First-principles data

## the reaction cyclo[C(CHCH)CCCHCH]* → cyclo[C(CHC)CCCHCH]* + H* on Ru(10-15)
rev-vdW-DF2 results
remark: this method missed its lab check
activation barrier from the adsorbed reactant: 0.52 eV

## reaction Co(EtCp)2* → Co(cyclo[C(CHCH3)CHCHCHCH])(EtCp)* + H* on Al/Co-terminated CoAl(110) precovered with 1.9 CH3CH(CH2)CH3 per nm², slab cell with a surface area of 1.6 nm²
r²SCAN+rVV10//rev-vdW-DF2 results
remark: the same calculation in rev-vdW-DF2 missed its lab check on clean surfaces' barriers; the program warned about an electronic state; any barrier to entering the layer is left out; the slab's lower magnetic state isn't used
energy of the transition state relative to the gas-phase reactant: -0.72 eV

## [In(H2O)6]3+ + C3H6NO3- = [In(C3H6NO3)(H2O)4]2+ + 2 H2O (aqueous), ligand, in any protonation state: L-serinate
ωB97M-V/SMD//B3LYP-D4 with 12 explicit outer waters results
remark: this method missed its lab check; the method's mean absolute error on like measurements is 1.8 log units
log10 of the binding constant at 25 °C: 11.1
standard Gibbs energy of reaction at 25 °C: -63.4 kJ/mol

## MoH(ads) on Mo(321)
rev-vdW-DF2 results
shortest bond from adsorbate Mo to surface Mo: 2.38 Å
shortest bond from adsorbate H to surface Mo: 1.96 Å
Mo-H bond length within the adsorbate: 2.09 Å